* gas-phase ion-pair dissociation e⁻ + BH₃ → BH₂⁺ + H⁻ + e⁻: B2GP-PLYP-D3(BJ)//ωB97X-D3(BJ) (remark: not checked against measurements) thermochemical threshold energy at 0 K 12.11 eV
* gas-phase ion-pair formation e⁻ + PO(OMe) → P(OMe)⁺ + O⁻ + e⁻: B2GP-PLYP-D3(BJ)//ωB97X-D3(BJ) (remark: not checked against measurements) thermochemical threshold energy at 0 K 13.53 eV
* the gas-phase dissociative electron attachment e⁻ + ZrH3Cl → ZrH3⁻ + Cl: CCSD(T)//ωB97X-D3(BJ) (remark: not checked against measurements; a ground state's spin is unsure) thermochemical threshold energy at 0 K 4.58 eV
* gas-phase ion-pair formation e⁻ + CHCl=CHCl → CHCl⁺ + CHCl⁻ + e⁻, parent molecule: (Z)-1,2-dichloroethylene: CCSD(T)//ωB97X-D3(BJ) (remark: not checked against measurements) thermochemical threshold energy at 0 K 14.47 eV